Formula	Space group	Case	Theory	EA [eV]	measured
Al2PAs(11-20) slab	P3m1	7.8 Å thick film	PBEsol	3.97	-
SnZrF6	P2/c	sheet, N = 2 layers	rev-vdW-DF2	2.42	-
KAlF4	-	(100) film, ca. 7 Å thick, in the ordered crystal's own setting, outermost F sites occupied by Cl	PBE	2.68	-
Ga3As2P(100) slab	I-4m2	6.0 Å thick film	PBE	4.75	-
BC2N(110) slab	P2221	7.7 Å thick film	PBE	4.59	-
Sb2Se3	-	Ge at the Sb position (Ge_{Sb}) (6-fold site) in a sheet, 4.17% Ge substitution	PW91	4.98	-
B1 ScN(001) slab	-	6.7 Å thick film	r²SCAN	3.11	-
Cs4CdAsP	R3m	(11-20) surface, 12.4 Å film	r²SCAN	1.52	-
Bi2Te2Se	R-3m	sheet, 1 layer	LDA	4.67	-
CuTlSe2	I-42d	(110) surface, 8.3 Å film	PBEsol	4.74	-
CdTe(110) slab	-	13.6 Å thick film	HSE06@PBE	3.59	CdTe (F-43m): electron affinity = 4.28 eV (p-type)
SnGeO4(100) slab	Cmmm	9.7 Å thick film	HSE06@PBE	6.96	-